monoclinic HfO2 [P21/c], N on O's site next to a vacancy of O, charge 0, spin 1/2, on the O site with 4 Hf at a mean 2.20 Å and the O site with 3 Hf at a mean 2.08 Å, about C1 symmetry | PBEsol on HSE06 geometries | combined contribution of all hafnium atoms to the net spin magnetisation: 0.65 electrons | combined contribution of all nitrogen atoms to the net spin magnetisation: 0.06 electrons | combined contribution of all oxygen atoms to the net spin magnetisation: 0.29 electrons